TiMo2NbSe8 (space group Pmm2) / rev-vdW-DF2 / volume: 21 Å³ per atom
U2SiGeO8 (space group I-4) / DFT (r2SCAN) (remark: doubtful: it includes the strain energy of another functional's geometry) / energy of mixing from UGeO4 and USiO4 in the I41/a structure: 6.397 meV/atom
Co3Pt (space group I4/mmm), (100) surface, 9.0-Å-thick slab / hybrid DFT (HSE06) / calculated band gap: 0.0 eV
HfZr3Se6Te2 (space group P3m1), Br substitutional on Se (Br_Se) (site 2 of 6), 1/18 substitution / r2SCAN+D3(BJ) / density of states within about 0.4 eV of the Fermi level: 0.246 states/eV per atom
Ga2AlNP2 (space group I-4m2), (100) surface, 3.6-Å-thick slab / AM05 / electron affinity: 3.9 eV
LaZnAl (space group Imm2), (100) surface, 9.2-Å-thick slab / DFT (r2SCAN) / work function: 3.4 eV
Y6ScGaN8 (space group R-3m), C substitutional on N (C_N) (site 2 of 4), 1/24 substitution / DSH / calculated widest gap near the Fermi level: 0.835 eV / calculated gap between filled and empty levels: 0.835 eV / net spin moment of the cell: 1 μB / largest spin moment on one atom: 0.618 μB
Mg2Hg2PbGe3As8 (space group C2) / GAM / energy of mixing from MgHgPb2As4 and MgHgGe2As4 in the I-4 structure: 10.76 meV/atom
HfAuAg (space group P4/nmm), (100) surface, 5.1 Å film / DFT (r2SCAN) / mean distance to the nearest neighbour: 2.799 Å / distance between the film's outermost nuclei: 3.549 Å / shortest distance between two atoms: 2.741 Å
MgPt2Zn2Ga2 (space group R-3m), neutral interstitial H (H_i), 28 atoms per supercell / optB88-vdW / density of states within about 0.4 eV of the Fermi level: 0.279 states/eV per atom
FeCo7 (space group P-6m2), (11-20) surface, 4.9-Å-thick slab / DFT-PBEsol / work function: 4.5 eV
W2CoPt (space group I4/mmm) / hybrid DFT (HSE06) / density of states within about 0.4 eV of the Fermi level: 0.422 states/eV per atom